{"formula": "tetragonal ordered Mg₀.₂₅Zn₀.₇₅Se", "sg": "I4̄2m", "xc": "r2SCAN+rVV10", "density [g/cm³]": 4.77, "energy above competing phases [meV/atom]": 16, "cohesive energy [eV/atom]": 3.17}
{"formula": "tetragonal Pr₃ScCo₈Sb₈", "sg": "P4/mmm", "xc": "r²SCAN", "shear modulus [GPa]": 38, "Young's modulus [GPa]": 100}
{"formula": "rhombohedral Mo₃N₂", "sg": "R3̄m", "xc": "HSE06+D3", "density [g/cm³]": 9.83, "energy above competing phases [meV/atom]": 11}
{"formula": "monoclinic Ta₆S", "case": "(100) surface", "xc": "r²SCAN", "work function [eV]": 3.82}
{"formula": "B3 BeSe", "xc": "DD-r2SCANH with spin-orbit coupling", "computed band gap [eV]": 3.92, "measured": "band gap = 4.3 eV (adamantine, 300 K)"}
{"formula": "trigonal LaPtSbO₆", "sg": "P312", "xc": "r²SCAN", "computed band gap [eV]": 2.82}
{"formula": "rhombohedral Ti₄CN₃", "sg": "R3̄m", "case": "(011̄8) surface, slab: large", "xc": "r²SCAN", "adsorption energy of CO by r2SCAN [eV]": -0.674}
{"formula": "hexagonal Er₃Rh₂In₃", "sg": "P6̄2m", "case": "(213̄0) surface", "xc": "r²SCAN", "surface energy [J/m2]": 1.24}
{"formula": "GdRhTe", "sg": "Pnma", "case": "(101) surface", "xc": "r2SCAN+rVV10", "work function [eV]": 4.11}
{"formula": "hexagonal ZrAgZn", "sg": "P6₃/mmc", "xc": "r²SCAN", "volume [Å³/atom]": 17.6}
{"formula": "rhombohedral La₂ZnNiO₆", "sg": "R3̄", "case": "(0001) surface, non-spin-polarized", "xc": "r²SCAN", "surface energy [J/m2]": 1.47}
{"formula": "hexagonal GeSb₄Te₇", "sg": "P3̄m1", "case": "(101̄3) surface", "xc": "the study of adsorption in HSE06+D4 (starting from r2SCAN+D4's structures)", "adsorption energy of CO by HSE06+D4 [eV]": -0.13}